First-principles data

Formula; Symmetry; Functional; Heat of formation [eV atom⁻¹]
Na₂TcCl₂F₄; C2/m; r²SCAN; -2.33